Computed values

| crystal | symmetry | case | functional | result | lab value |
|---|---|---|---|---|---|
| MgMnZnN3 | Cc | +1.2% isotropic strain within the (100) plane | DFT (PBE) | length of lattice vector a 9.612 Å; b-axis length 5.688 Å; cell parameter along the c axis 5.243 Å; theoretical density 4.325 g cm⁻³; ⟨dNN⟩ 1.869 Å; shortest Mg–neighbor distance in the first coordination shell 2.086 Å | - |
| Cs2Au2Br5Cl | Fmm2 | -3% isotropic strain within the (001) plane | DFT (PBE) | length of lattice vector a 10.79 Å; b-axis length 11.41 Å; cell parameter along the c axis 11.39 Å; theoretical density 5.186 g cm⁻³; ⟨dNN⟩ 2.750 Å; shortest Cs–neighbor distance in the first coordination shell 3.941 Å | - |
| Sr2RuSnO6 | C2/m | +0.5% strain applied along the [100] axis | DFT (PBEsol) | length of lattice vector a 9.771 Å; b-axis length 5.599 Å; cell parameter along the c axis 5.710 Å; theoretical density 6.419 g cm⁻³; ⟨dNN⟩ 2.095 Å; shortest Sn–neighbor distance in the first coordination shell 2.062 Å | - |
| Sn2GeSi3N8 | Pm | - | DFT (PBE) | length of lattice vector a 8.113 Å; b-axis length 3.116 Å; cell parameter along the c axis 8.175 Å; theoretical density 4.638 g cm⁻³; ⟨dNN⟩ 1.805 Å; angle between the a and c axes of the conventional cell 118.7 degrees | - |
| Sn2SiC | R3m | at 2 GPa | r2SCAN+rVV10 | length of lattice vector a 3.594 Å; cell parameter along the c axis 20.74 Å; theoretical density 5.959 g cm⁻³; ⟨dNN⟩ 2.131 Å; shortest Si–neighbor distance in the first coordination shell 1.810 Å; distance from Si to its farthest first-shell neighbor 1.810 Å | - |
| CaPbTi2O6 | Pmm2 | -1.5% strain applied along the [010] axis | DFT (PBEsol) | length of lattice vector a 3.744 Å; b-axis length 7.458 Å; cell parameter along the c axis 4.556 Å; theoretical density 5.729 g cm⁻³; ⟨dNN⟩ 1.956 Å; shortest O–neighbor distance in the first coordination shell 1.754 Å | - |
| wurtzite AlN | - | +2.4% strain applied along the [11-20] axis | DFT (PBEsol) | length of lattice vector a 3.115 Å; cell parameter along the c axis 4.957 Å; theoretical density 3.218 g cm⁻³; ⟨dNN⟩ 1.895 Å; shortest N–neighbor distance in the first coordination shell 1.895 Å; distance from N to its farthest first-shell neighbor 1.906 Å | unstrained AlN (P63mc): a = 3.112, c = 4.98 Å; unstrained AlN (hexagonal, P63mc): density = 3.26 g/cm³ (theoretical) |
| CrNbS2O10 | P4 | - | DFT (PBEsol) | length of lattice vector a 6.439 Å; cell parameter along the c axis 3.824 Å; theoretical density 3.866 g cm⁻³; ⟨dNN⟩ 1.580 Å; shortest Nb–neighbor distance in the first coordination shell 1.907 Å; distance from Nb to its farthest first-shell neighbor 2.025 Å | - |